First-principles data

Calculations on wurtzite BP (space group P63mc) (-1.2% uniaxial strain along [0001]) with GGA-PBEsol yield a strain energy of 2.449 meV atom⁻¹ and a uniaxial stress σ (positive in tension) of -5.722 GPa.
With EAM (force field), we obtain for A15 PtTi₃ (shear strain of +4.5% between the [001] and [110] directions) a strain energy of 1.466 meV atom⁻¹ and a σ_shear of 0.621 GPa.
Calculations on AlGa₃As₂Sb₂ (space group Pmm2, orthorhombic) (-0.8% (100) biaxial strain) with GGA-PBEsol yield a strain energy of 1.308 meV atom⁻¹ and an average in-plane normal stress (+ tensile, − compressive) of -1.030 GPa.
Calculations on Al₂GaN₃ (space group I4/mmm, tetragonal) (-0.8% (001) biaxial strain) with PET-OMat-S (machine-learned potential) yield a strain energy of 1.455 meV atom⁻¹ and an average in-plane normal stress (+ tensile, − compressive) of -3.362 GPa.
Calculations on beta-gallium nitride (-0.8% (001) biaxial strain) with GFN1-xTB (tight binding) yield a strain energy of 0.779 meV atom⁻¹ and an average in-plane normal stress (+ tensile, − compressive) of -1.210 GPa.
Calculations on anatase titanium dioxide (+1.5% [110] uniaxial strain) with r²SCAN yield a strain energy of 1.338 meV atom⁻¹ and a uniaxial stress σ (positive in tension) of 2.725 GPa.
With GFN1-xTB (tight binding), we obtain for InN (indium nitride) (space group F-43m, cubic) ((001) biaxial strain, ε∥ = +2.4%, ε⊥ = 0) a strain energy of 9.737 meV atom⁻¹ and an average in-plane normal stress (+ tensile, − compressive) of 3.673 GPa.
With PET-OMAD-S+D3(BJ) (machine-learned potential), we obtain for TiGeO₄ (space group I-4m2, tetragonal) (-2.4% (001) biaxial strain) a strain energy of 12.26 meV atom⁻¹ and an average in-plane normal stress (+ tensile, − compressive) of -7.608 GPa.